Q: What does DFT (PBE) give for monoclinic Cd3Sc2SiO8 (space group Cm) (on the lattice of Cd3Ga2SiO8)?
A: The theoretical band gap E_g is 1.10 eV.

Task: estimate the r²SCAN+D3(BJ) result for zinc-blende GaN (space group F-43m) (remark: doubtful: it includes the strain energy of another functional's geometry).
Answer: formation energy from the elements -0.65 eV atom⁻¹
In experiments on GaN (P63mc), the formation enthalpy is -37.7 kcal/mol (standard heat of formation extracted from N2 equilibrium pressure curve, equilibrium N2 pressure).

Task: estimate the revPBE result for B2 AlPd (space group Pm-3m) (+1.6% uniaxial strain along [110]).
Answer: min. optical phonon freq. at Γ (imag. as negative) 208.0 cm^-1

Task: estimate the DFT (PBE) result for trigonal ordered Sn0.125Si0.375Ge0.5 (space group P3m1) (remark: doubtful: it includes the strain energy of another functional's geometry).
Answer: formation energy from the elements 0.09 eV atom⁻¹

Q: What does B3LYP give for cubic Cs3PBr6 (space group Fm-3m)?
A: The theoretical direct gap E_g,dir is 3.767 eV.

Task: estimate the DFT (PBEsol) result for hexagonal HfSiC2 (space group P6_3mc) (-3% uniaxial strain along [11-20]).
Answer: energy relative to the unstrained structure 9.120 meV per atom and longitudinal stress in uniaxial tension (+) or compression (−) -7.651 GPa

Task: estimate the PBE+U result for orthorhombic La3YV4O16 (space group C222).
Answer: cell volume per atom 15.1 Å3/atom

Q: What does PBE+D3(BJ) give for tetragonal LiInO2 (space group P4/nmm) (+0.75% biaxial strain in the (001) plane)?
A: The cell volume per atom is 11.7 Å3/atom.